DFT results

harmonic transition-state theory on rev-vdW-DF2 gives the reaction N2* → 2 N* on Mo(110) precovered with 5.3 CN per nm² (1.12 nm² cell) (remark: this method missed its lab check on clean surfaces' barriers; the layer rearranges into a higher form than its reference, and a lower one may exist; any barrier to entering the layer is left out) a decadic logarithm of the reactive sticking coefficient at 300 °C in the absence of blocking by the layer of -3.9.

harmonic transition-state theory on rev-vdW-DF2 predicts that the reaction Ir(EtCp)(chd)* → Ir(chd)* + (EtCp)* on Ir(111) precovered with 1.2 (EtCp) per nm² (1.61 nm² cell, chd: 1,3-cyclohexadiene) (remark: this method missed its lab check on clean surfaces' barriers; any barrier to entering the layer is left out; DFT didn't follow the whole path; the saddle is mainly another motion than the bond's breaking; may be too fast, as any rise to the separated fragments isn't counted) has a decadic logarithm of the reactive sticking coefficient at 300 °C in the absence of blocking by the layer of -2.8.

harmonic transition-state theory on rev-vdW-DF2 gives NH$_{3}$* → NH$_{2}$* + H* on Ru(0001) precovered with 9.8 CH/nm² (lateral cell area: 1.02 nm²) (remark: this method missed its lab check on clean surfaces' barriers; the barrier may be too high, as the path starts above the reactants' lowest state; any barrier to entering the layer is left out) a decadic logarithm of the reactive sticking coefficient at 300 °C in the absence of blocking by the layer of -4.1.

harmonic transition-state theory on optB88-vdW//rev-vdW-DF2 gives the reaction Cu(dmap)2* → Cu(CH3N(CH3)CH2CH(CH2)O)(dmap)* + H* on Al-terminated θ-CuAl2(001) precovered with 1.6 dmap per nm² (1.83 nm² cell, dmap: 1-dimethylamino-2-propoxide) (remark: the same calculation in rev-vdW-DF2 missed its lab check on clean surfaces' barriers; the surface itself rearranges; the layer rearranges into a higher form than its reference, and a lower one may exist; a lower path, on which other bonds change too, may exist; may be too fast, as any rise to the separated fragments isn't counted) a decadic logarithm of the reactive sticking coefficient at 300 °C in the absence of blocking by the layer of 0.0.

harmonic transition-state theory on r2SCAN+rVV10//rev-vdW-DF2 gives N$_{2}$H$_{4}$* dissociation to 2 NH$_{2}$* on the Rh(111) surface covered with 3.0 CH$_{2}$CHCH$_{2}$ per nm² (lateral cell area: 1.01 nm²) (remark: the same calculation in rev-vdW-DF2 missed its lab check on clean surfaces' barriers; any barrier to entering the layer is left out; the slab's lower magnetic state isn't used) a decadic logarithm of the reactive sticking coefficient at 300 °C in the absence of blocking by the layer of 0.0.

harmonic transition-state theory on RPBE//rev-vdW-DF2 predicts that the reaction C6H6* → cyclo[CCHCHCHCHCH]* + H* on Si-terminated tetragonal MoSi2(112) precovered with 16.9 Si per nm² (lateral cell area: 1.24 nm²) (remark: the layer has a lower arrangement that the search missed; the surface itself rearranges; counts from the reactant's rearranged layer; the top may be too high, as its layer is in a higher form than the reactant's) has a log10 of the reaction probability per incident gas molecule at 300 °C of -22.8.

harmonic transition-state theory on RPBE//rev-vdW-DF2 gives the surface reaction Si$_{2}$H$_{6}$* → SiH$_{3}$SiH$_{2}$* + H* on the silicon-terminated (111) face of C54-phase TiSi$_{2}$ at an initial CH$_{3}$CH(CH$_{3}$)O coverage of 4.4 per nm² (lateral cell area: 1.36 nm²) (remark: the layer has a lower arrangement that the search missed; the surface itself rearranges; counts from the reactant's rearranged layer; the top may be too high, as its layer is in a higher form than the reactant's; the search may have missed a lower arrangement of the layer; the barrier may be far too high, as the top wasn't joined to the reactant; no saddle, as the path falls straight to the products; further bonds break past the saddle) a decadic logarithm of the reactive sticking coefficient at 300 °C in the absence of blocking by the layer of -22.8.

harmonic transition-state theory on optB88-vdW//rev-vdW-DF2 predicts that the reaction RuCp2* → Ru(cyclo[CCHCHCHCH])(Cp)* + H* on Al-terminated RuAl(100) precovered with 22.3 Ru per nm² (lateral cell area: 1.61 nm²) (remark: the same calculation in rev-vdW-DF2 missed its lab check on clean surfaces' barriers; the barrier may be far too high, as the path may not begin at the reactant's lowest pose; the program warned about an electronic state; the search may have missed a lower arrangement of the layer; may be too fast, as any rise to the separated fragments isn't counted) has a log10 of the reaction probability per incident gas molecule at 300 °C of 0.0.